crystal	symmetry	system	functional	result
Hf₃PtCu₂Zn₃	P6̄2m	Cd(Zn), 16.7% Cd substitution	LDA	electronic density of states near the Fermi level (within about 0.4 eV) 0.714 states/eV per atom
ordered PbS₀.₆Se₀.₂Te₀.₂	Imm2	-	GAM	calculated band-gap energy 0.47 eV
Sr2HgGe	Fm-3m	(110) surface, 5.5 Å film	HSE06	calculated minimum direct band gap 0.548 eV
Cu3AsS4	Pmn21	Mo substituting for As, 1 in 4	PBEsol	substitution energy E_sub -0.91 eV
ZrTaC₂	-	(010) film, film thickness ~9 Å	PBEsol	lattice parameter a 3.204 Å; b 6.438 Å; ⟨dNN⟩ 2.187 Å; z_max − z_min of the atomic positions 6.908 Å
K₂SnBr₄	C2/m	(100) face, film thickness 12.4 Å	HSE06	calculated band-gap energy 3.57 eV
ordered Mg₁.₅Zn₀.₅SnO₄	Imm2	neutral Vac(O) (next to 1 Mg, 2 Sn and 1 Zn), 28-atom simulation cell	HSE06	calculated maximum bandgap in the neighbourhood of the Fermi energy 2.223 eV; calculated occupied-unoccupied gap 2.223 eV
SrCa2Te3	P-3m1	-	r2SCAN	CBM effective mass 0.36 m_0